Crystal & System & Theory & Remark & Result \\
\hline
Si self-diffusion along the Σ5 (310)[001] symmetric tilt grain boundary in diamond-cubic Si & charge 0 & GGA-PBEsol & not checked against measurements & Si self-interstitial atom formation energy 2.22 eV \\
GaN & F substituting for N, M$_{tot}$ = 1 μ_B at q = +1, M$_{tot}$ = 0 μ_B at q = 0 & DD-r2SCAN + one-dimensional multiphonon theory with HSE06 coupling & one charge is never the lowest (negative U); such values missed their lab check badly, and real capture can be far faster & direct NMP hole capture cross section, 300 K, charge state 0 1.9e-21 cm² \\
surface reaction CH$_3$CH(CH$_3$)C(CH$_3$)CH$_3$_ads → CH$_3$C(CH$_3$)C(CH$_3$)CH$_3$_ads + H_ads on single-crystal Ru(0001) & - & r2SCAN+rVV10//rev-vdW-DF2 & the same calculation in rev-vdW-DF2 missed its lab check; no saddle, as the path falls straight to the products & barrier along the proposed path, relative to the adsorbed reactant 0.23 eV \\
free pair of neutral iron and iodine atoms & lowest electronic state found, relative to the separated-atom limit & scalar-relativistic PBE0 & not checked against measurements & interatomic potential at 0.3 Å 8567.4 eV; interatomic potential at 0.35 Å 5789.7 eV; interatomic potential at 0.4 Å 4055.1 eV; interatomic potential at 0.45 Å 2918.5 eV; interatomic potential at 0.5 Å 2095.5 eV; interatomic potential at 0.6 Å 1124.1 eV \\
gas-phase dissociative electron attachment e⁻ + Cu(NMe2) → Cu + NMe2⁻ & - & PBE0-D3(BJ)//ωB97X-D3(BJ) & not checked against measurements & thermodynamic energy threshold E$_{thr}$ at 0 K 1.30 eV \\
SiH3 adsorbed on Ir(111), with a quarter layer of O in fcc hollows (2×2) & coverage 0.98 per nm², intact & rev-vdW-DF2 & at best metastable, as a reacted form is lower in r2SCAN+rVV10 & shortest adsorbate–surface Si–Ir distance 2.41 Å \\
bare RuAl(110) & Si atom (in ClSi; bonded to Cl, and to 2 Ru of the surface) of reacted Si2Cl6 (split into Cl3Si2 (on Ru) and 3 × Cl (on Al and Ru)), coverage 1.00 per nm² & r2SCAN+rVV10 & other products may be lower & Si-Cl bond distance 2.03 Å; shortest Si–Ru bond length to the surface 2.22 Å; largest Si(adsorbate)–Ru(surface) bond distance 2.27 Å; height above the topmost non-hydrogen atom of the adsorbate-free surface 1.8 Å \\
bare Co(0001) slab & reaction MoF6 → MoF5* + F*, 0.84 nm² surface unit cell, gas-phase pressure of 10 Pa & transition-state theory on r2SCAN+rVV10 & this method missed its lab check on sticking probabilities; other bonds change too; the product can fall back, so it assumes a further step that takes 1 s & log10 of the net rate per site in s⁻¹ at 150 °C, ignoring competing reactions 4.2; log10 of the net rate per site in s⁻¹ at 250 °C, ignoring competing reactions 3.7; log10 of the net rate per site in s⁻¹ at 350 °C, ignoring competing reactions 3.0; log10 of the net rate per site in s⁻¹ at 450 °C, ignoring competing reactions 2.4 \\